When K₂MgSiTe₄ (I4̄, tetragonal) is calculated with WC, the enthalpy of formation is -0.7 eV per atom.
We ran r²SCAN on HfTi3Zn4 (I4/mmm) and found that its cell volume per atom is 16 A^3/atom.